Computed values

C22H10Cl4N2 (space group P-1, #2) was studied in DFT-LDA, where its calculated direct band gap equals 1.374 eV.
Within HSE06+BSE, BaAl2Zr2O8 (space group P-3, #147) is found to have a binding energy of the first direct exciton of 0.971 eV and a 589 nm refractive index with excitonic contributions included of 1.806.
BaScAlO4 (space group Imma, #74) was studied in vdW-DF-C09 (remark: doubtful: it includes the strain energy of another functional's geometry), where its E_form equals -3.29 eV/atom.
LiMnSb (space group P4/nmm, #129) was studied in WC (remark: not the ground state), where its mean density of states in a window of roughly ±0.2 eV centred on EF equals 0.647 states/eV per atom, its degree of spin polarisation around EF equals -28.84 % and its largest single-site spin moment (m_max) equals 3.950 μB.
Within WC, cubic potassium metaniobate (external pressure of 12 GPa) (remark: doubtful) is found to have a reciprocal of the direction-averaged inverse hole effective mass of 1.394 m_e.
Within mBEEF, RhPdIn2 (space group Fm-3m) (remark: doubtful) is found to have a mean density of states in a window of roughly ±0.4 eV centred on EF of 0.528 states/eV per atom.
Within PET-OMat-S (machine-learned potential), TaNiPd (space group Pmmn) is found to have a Hill-averaged shear modulus GH of 57.48 GPa, a Young's modulus (Voigt–Reuss–Hill average) of 157.4 GPa, a Hill-averaged Poisson ratio of 0.369, a longitudinal acoustic velocity (polycrystalline average) of 4.604 km/s, a speed of sound (shear waves, polycrystal) of 2.100 km/s and a Debye temperature ΘD from the average sound velocity of 287.7 K.
La3Al4Ge2 (space group C2/m) was studied in HSE06 hybrid DFT, where its atomic volume equals 24.0 Å3/atom.
Ti2MoPd (space group P4/mmm) was studied in DFT-LDA, where its atomic volume equals 14.9 Å3/atom.
Cs4Rb4ZnHgBi4 (space group C2/m, #12) (external pressure of 1.5 GPa) was studied in HSE06 hybrid DFT (remark: doubtful), where its reciprocal of the direction-averaged inverse hole effective mass equals 1.017 m_e.
B2 RuGa (space group Pm-3m, #221) (-0.75% (001) biaxial strain) was studied in optB88-vdW, where its mean density of states in a window of roughly ±0.2 eV centred on EF equals 0.946 states/eV per atom, its average band velocity magnitude at EF equals 4.635 10⁵ m/s, its ΔE vs. the undeformed cell equals 1.288 meV/atom and its mean in-plane stress σ∥ (positive = tensile) equals -2.097 GPa.
Within HSE06 hybrid DFT, Y3O4At (space group P4/mmm) is found to have an atomic volume of 18.4 Å3/atom.
Within r2SCAN meta-GGA, SrAuO2 (space group Cmmm, #65) is found to have a volumetric mass density of 8.418 g/cm^3, an average distance from each atom to its closest neighbor of 2.189 angstrom, a cell parameter a of 7.461 angstrom, a unit-cell edge length b of 9.959 angstrom, a unit-cell edge length c of 3.362 angstrom and a mean distance between the Au site and its first-shell neighbors of 2.075 angstrom.
V3CAs (space group Cmcm, #63) was studied in N12, where its mean density of states in a window of roughly ±0.2 eV centred on EF equals 0.825 states/eV per atom.
Within TASK, Ga7AlS8 (space group P3m1, #156) is found to have a calculated direct band gap of 3.031 eV.
CCl2F2 (Freon 12) (space group Fdd2, #43) (external pressure of 2 GPa) was studied in rev-vdW-DF2, where its average electron effective mass equals 2.32 m_e.
Within r2SCAN+rVV10, Sc4ZrFe5 (space group P4/mmm, #123) (external pressure of 6 GPa) (remark: doubtful) is found to have an atomic volume of 15.8 Å3/atom.
Within HSE06 hybrid DFT, H8N2ClF (space group F-43m, #216) is found to have a cell parameter a of 7.270 angstrom, a volumetric mass density of 1.565 g/cm^3, an average distance from each atom to its closest neighbor of 1.212 angstrom, a distance from fluorine to the closest atom in its first coordination shell of 2.114 angstrom and a largest F–ligand distance in the first coordination shell of 2.114 angstrom.
Within DFT (PBEsol), KU2Te6 (space group Immm, #71) (under uniaxial strain of +0.75% in the [001] direction) is found to have an atomic volume of 32.5 Å3/atom.
Cu3Ga3SiSe8 (space group P-4, #81) was studied in PET-MAD-S 1.6 (machine-learned potential), where its atomic volume equals 22.5 Å3/atom.
Within r2SCAN meta-GGA, In2Ga2AlSb5 (space group C222_1, #20) (+0.5% (001) biaxial strain) is found to have a calculated direct band gap of 0.381 eV.
Within OFR2, Ni (nickel) (+1.5% (110) biaxial strain) is found to have a net magnetic moment μ of 0.68 Bohr magnetons per atom. When unstrained Ni (fcc, Fm-3m) is measured, the saturation moment per atom is 0.62 μB.
Within DFT (PBEsol), CdPb3Se2Te2 (space group R3m, #160) is found to have an atomic volume of 29.2 Å3/atom.
Within r2SCAN+D3(BJ), C6H4BBrO2 (space group C2/c, #15) (-2.25% (001) biaxial strain) is found to have an average electron effective mass of 1.43 m_e.